Calculated properties

1. NO<sub>2</sub> in P2<sub>1</sub>/c: r²SCAN+D3(BJ) computed smallest direct gap 2.938 eV
2. Ca<sub>2</sub>Ga<sub>2</sub>O<sub>5</sub> in Ima2, +1% biaxial strain in the (001) plane: HSEsol computed smallest direct gap 3.661 eV
3. Sr3Ca3HfO8 in C2/m: DFT-r2SCAN computed smallest direct gap 4.445 eV
4. FePtF<sub>6</sub> in P-31c, no spin: DFT-PBEsol (remark: doubtful: the gap is so narrow that the bands may be crossed or inverted) computed smallest direct gap 0.115 eV